Computed values

| formula | case | method | remark | kr,H/kr,D at 125 °C | kr,H/kr,D at 400 °C |
|---|---|---|---|---|---|
| oxygen vacancy (V_O) close to the interface between amorphous Al₂O₃ and amorphous SiO₂ | 0.5 Å into the amorphous SiO2 from interface 1, total charge +2, reaction: H in the O vacancy + H on a nearby anion → the vacancy + H2 | r²SCAN + harmonic transition-state theory | one path at one site in one model; an end point may not be fully relaxed; the products have a lower arrangement; only H's modes are counted; no tunnelling; not checked against measurements | 1.6 | 1.8 |